crystal, space group, system, theory, remark, formation energy [eV per atom], experiment
WReS2Te2, Pm, -, DFT (LDA), doubtful: it includes the strain energy of another functional's geometry, -0.36, -
Li2PdO2, Immm, -, SevenNet-l3i5 (machine-learned potential), -, -1.35, -
GdYAl2O6, R32, -, DFT-PBE, -, -3.29, -
Ga4Al2PN5, C2, -, DFT-r2SCAN, -, -0.73, -
InGaS3, R32, -, DFT-PBE, -, -0.51, -
Pd2Ni3Ir3Si8, Cm, -, DFT-PBE, doubtful: it includes the strain energy of another functional's geometry, -0.56, -
Ti2TaNbO8, Immm, -, RPBE, doubtful, -2.72, -
HfZr3O8, P1, -, DFT-PBE, -, -3.49, -
MgZnSe2, R3m, -, DFT-PBE, -, -0.97, -
Sr2TiSnO6, P4/mmm, -, DFT-r2SCAN, -, -2.98, -
MgZn2O3, Cm, -, DFT-r2SCAN, doubtful: it includes the strain energy of another functional's geometry, -2.07, -
SrCuSb, P63/mmc, -, WC, -, -0.72, -
Ca6AsNSb2, Fm-3m, -, DFT-r2SCAN, -, -1.21, -
Sn2Si3C2Ge3, R3m, -, DFT-r2SCAN, -, 0.47, -
Ru3Cu, P-6m2, -, DFT-PBEsol, doubtful: it includes the strain energy of another functional's geometry, 0.14, -
SnSiGe2, I-42d, -, DFT-PBE, -, 0.04, -
TaNiAl2, I-4m2, -, DFT-PBE, doubtful: it includes the strain energy of another functional's geometry, -0.20, -
Mn3TiNb2P6, P-31m, -, DFT-PBE, -, -0.78, -
In2Ga4P3As3, Cm, -, DFT-PBE, -, -0.32, -
TaNbO3Se, P31m, -, DFT-r2SCAN, doubtful: it includes the strain energy of another functional's geometry, -1.95, -
MgSn2O3, Cmc21, -, SevenNet-l3i5+D3(BJ) (machine-learned potential), doubtful: it relaxed to a cell whose proportions differ from the given one's by over 8%, -1.65, -
HfTi2N3, Immm, -, DFT-PBEsol, -, -1.94, -
PdPt3Ge2Si2, Pm, -, DFT-r2SCAN, doubtful: it includes the strain energy of another functional's geometry, -0.55, -
Ta3AlCN3, Pmm2, -, DFT-r2SCAN, -, -0.92, -
K5SrCaP3, I-4m2, -, DFT-PBE, -, -0.50, -
β-germanium nitride, P63/m, -, DFT-PBEsol, doubtful: it includes the strain energy of another functional's geometry, -0.21, Ge3N4 (phase not stated): formation enthalpy = -61.9 kJ/mol (298 K)
TiPtSe2Te2, Pm, "freestanding sheet, 1 layer", PET-MAD-S 1.6 (machine-learned potential), doubtful: it includes the strain energy of another functional's geometry, -0.68, -
GST124, R3m, "freestanding sheet, 1 layer", MACE-MPA-0 (machine-learned potential), doubtful: it includes the strain energy of another functional's geometry, -0.13, -
MgCdZn2O4, Cm, -, MACE-MPA-0 (machine-learned potential), -, -1.74, -
calcium chloride, R-3m, -, DFT (LDA), doubtful: it includes the strain energy of another functional's geometry, -2.60, "CaCl2 (Pnnm): formation enthalpy = -795.4 kJ/mol, or -2.748 eV/atom (298 K)"
BiSbSeTe2, C2/m, -, DFT (LDA), doubtful: it includes the strain energy of another functional's geometry, -0.25, -
In2AlPAs2, Cm, -, DFT-PBE, -, -0.34, -